## Hf2Mo3Ge4 in #14, As incorporated on the Ge sublattice (As(Ge)) (next to 1 Ge, 3 Hf and 5 Mo), 1 in 16
HSE06 hybrid DFT results
remark: doubtful: it includes the strain energy of another functional's geometry
ΔE_sub: 0.12 eV

## ordered W0.1Mo0.9 (1 1 0) surface in #123, 6.6 Å film
r2SCAN meta-GGA results
WF: 4.77 eV